Computed values

With PBEsol ΔSCF on r2SCAN+rVV10 geometries, we obtain for an O atom (in a molecule with no bond to the surface; bonded to P) of intact adsorbed BuPO3H2 on amorphous SiO2 surface with Si-CH3 species at an areal density of 4.1 nm⁻² (coverage 0.69 per nm²) (remark: its lab check passed, but had no case like this; one small patch, and a learned potential made the glass) an O 1s core-level binding energy (CLBE, from the surface's pre-adsorption vacuum level, aligned to one measured peak) of 535.44 eV and a ΔBE(O 1s) vs. the substrate peak of -1.87 eV. Calculations on a surface O atom (bonded to 3 Hf, and to Mo of the adsorbate; 1.5 Å below the adsorbate-free surface's top heavy atom) beside the adsorbed product of the step O-H* + MoO2Cl2 → O-MoO2Cl* + HCl on hydroxylated monoclinic HfO2(-111), with 2.3 terminal OH and 2.3 bridging OH per nm² (coverage 0.76 per nm²) with HSE06 ΔSCF on r2SCAN+rVV10 geometries (remark: its lab check passed, but had no case like this; the product may have lower forms) yield an O 1s core-level binding energy (CLBE, from the surface's pre-adsorption vacuum level, aligned to one measured peak) of 535.24 eV and a ΔBE(O 1s) vs. the substrate peak of 0.04 eV.